{"formula": "Na₂S(110) on top of ScN(100)", "xc": "r2SCAN+rVV10 with HSE06 band edges", "valence-band edge of Na₂S above that of ScN [eV]": -1.67, "conduction-band edge of Na₂S above that of ScN [eV]": 0.994}
{"formula": "R-3m CuRhO2(01-12) on Fd-3m MgRh2O4(100)", "xc": "r2SCAN+rVV10 with HSE06 band edges", "valence-band edge of CuRhO₂ above that of MgRh₂O₄ [eV]": 0.613, "conduction-band edge of CuRhO₂ above that of MgRh₂O₄ [eV]": -0.213}
{"formula": "I4/mmm Sr2TiO4(001) on I41/amd TiO2(112)", "xc": "r2SCAN+rVV10 with HSE06 band edges", "valence-band edge of Sr₂TiO₄ above that of TiO₂ [eV]": 2.64, "conduction-band edge of Sr₂TiO₄ above that of TiO₂ [eV]": 2.58}
{"formula": "TeO₂(110) on top of TlInS₂(0001)", "xc": "r2SCAN+rVV10 with HSE06 band edges", "valence-band edge of TeO₂ above that of TlInS₂ [eV]": -2.13, "conduction-band edge of TeO₂ above that of TlInS₂ [eV]": 1.22}